DFT results

We ran r²SCAN on HSE06 geometries on Ti on Ga's site in zinc-blende GaAs (space group F-43m) (charge -1, spin 1, about Td symmetry, nucleus: As with 4 Ga at 2.44 to 2.45 Å, 6.21 Å from the atom with the most spin, mean of 12 alike) (remark: the isotropic part lacks core polarization; in a test radical the isotropic part was over 25% off the all-electron value) and found that its isotropic ⁷⁵As hyperfine coupling a is 3.14 MHz and its axial ⁷⁵As hyperfine coupling b (A∥ = a + 2b) is 0.28 MHz.